First-principles data

A Ni-for-Fe substitution in Fe2AlB2 MAB phase (1 of 10 replaced) was studied in TM, where its DOS near EF (about ±0.4 eV) equals 0.347 states/eV per atom, its electron spin polarization in an energy window around EF equals 6.80 %, its net spin magnetization integrated over the cell equals 10.77 μB and its maximum spin magnetic moment on a single atom equals 1.372 μB.
An Au-for-Co substitution in TiCoNiAl intermetallic (F-43m) (1 of 8 replaced) was studied in MS-B86bl, where its DOS near EF (about ±0.4 eV) equals 0.823 states/eV per atom.
Within optB88-vdW, a neutral Au-on-Pd antisite in Pd2Au3In3 (P31m) (24-atom cell) is found to have a DOS near EF (about ±0.4 eV) of 0.264 states/eV per atom.
Within HISS, ZrAg5 (P4/mmm) is found to have a DOS near EF (about ±0.4 eV) of 0.436 states/eV per atom.